amorphous phase of In-Ga-Zn-O with 2:1:1 cation stoichiometry, Ga atom (bonded to 4 O; 3.37 Å from the defect) at an O vacancy holding one H (charge +1; as H on metal; the missing O was bonded to 1 Ga and 2 Zn; nearest metals Ga at 1.9 Å, Zn at 2.0 Å, Zn at 2.8 Å, Zn at 3.0 Å and Zn at 3.3 Å) / r2SCAN (remark: such values missed their lab check; a learned potential made the glass) / ⁷¹Ga NMR quadrupolar coupling parameter C_Q: 10.3 MHz / quadrupolar asymmetry: 0.34
hydrogen interstitial defect in amorphous In-Ga-Zn oxide of metal composition In:Ga:Zn = 2:2:1, realization no. 3 of the 168-atom cell, electron chemical potential at the CBM, atomic reference ½H$_{2}$ / HSE06 (remark: a learned potential made the glass; the activation energy is too high, to judge by measurements) / formation energy of the most stable site plus percolation barrier for migration, charge +1: 0.29 eV
SiCl$_{3}$OH on the Ru/Si-terminated CsCl-type RuSi(110) surface / r2SCAN+rVV10//rev-vdW-DF2 (remark: the same calculation in rev-vdW-DF2 missed its lab check on binding energies) / ΔG$_{ads}$ (harmonic approximation, 200 °C, 10 Pa): 0.59 eV / ΔG$_{ads}$ (harmonic approximation, 300 °C, 10 Pa): 0.85 eV / ΔG$_{ads}$ (harmonic approximation, 400 °C, 10 Pa): 1.11 eV
Ru(0001), with a quarter layer of O in hcp hollows (2×2), after adsorbing 4.0 F per nm², removal of one surface atom as RuF(g), 1.01 nm² cell / RPBE//r2SCAN+rVV10 (remark: not checked against measurements; an upper bound) / ΔE$_{rem}$ (minimum over sites found, any ligands supplied by the surface): 6.06 eV